## Na3CaMg3AlF14 [R-3m], at 300 K
r²SCAN results
percentage ratio of third-order to harmonic forces under classical thermal sampling: 18
Γ_4ph as a percentage of Γ_total for heat-carrying phonons: 28
coherences' conductivity κC as a percentage of total lattice thermal conductivity: 40

## NiPtIrO6 [No. 163], absolute temperature 600 K
r²SCAN+U results
percentage ratio of third-order to harmonic forces under classical thermal sampling: 19
Γ_4ph as a percentage of Γ_total for heat-carrying phonons: 10
coherences' conductivity κC as a percentage of total lattice thermal conductivity: 6